1. Sb2SSeTe (Cm), sheet, 1 layer: HSE06+D3 (remark: doubtful) EA 4.79 eV
2. ordered MgS0.5Se0.5 (Pmmn, No. 59), (100)-oriented surface, 5.6 Å thick: HSE06@PBE EA 3.91 eV
3. LiMgBN2 (I-4m2, No. 119), (100)-oriented surface, 11.3 Å thick: DFT (LDA) EA 2.61 eV
4. LaCu2InO4 (P-3m1, No. 164), (11-20)-oriented surface, 9.0 Å thick: r2SCAN+rVV10 EA 3.20 eV
5. YPSe4 (P-1, No. 2), sheet, 1L nanosheet: HSE06+D3(BJ) EA 4.23 eV
6. CaMnOS (Cmc2_1, No. 36), (100)-oriented surface, 5.6 Å thick: HISS (remark: not the ground state) EA 2.19 eV
7. CuCd2InSe4 (Cm, No. 8), (010)-oriented surface, 4.2 Å thick: DFT-PBEsol EA 3.89 eV
8. InGaNAs (P3m1, No. 156), (11-20)-oriented surface, 5.6 Å thick: DFT-PBEsol EA 4.70 eV